Calculated properties

According to r2SCAN, NbFe4Pd [F-43m, no. 216] has a net magnetic moment of 1.5 μB/atom.
At the HSE06 level, K2CdCl3F [Immm, no. 71] shows a calculated band gap of 5.1 eV.